Simulation summary

TiRuCuSn (space group I-4m2), same cell size and shape as TiRuIrSn
functional: DFT-PBEsol
electronic DOS in a window of about ±0.2 eV centered on the Fermi energy: 1.013 states/eV per atom
mean Fermi velocity ⟨vF⟩: 1.731 10⁵ m/s
Drude ħω_p (rms average over x, y and z): 2.638 eV
in-plane Drude plasma frequency: 2.830 eV
free-carrier plasma energy in the c direction: 2.205 eV
bulk resistivity × MFP, directional mean: 13.39 10⁻¹⁶ Ω m²

Au3VSe4 (space group P-43m)
functional: PET-MAD-S 1.6 (machine-learned potential)
remark: without LO-TO splitting
maximum zone-center phonon frequency (no LO-TO splitting): 278 1/cm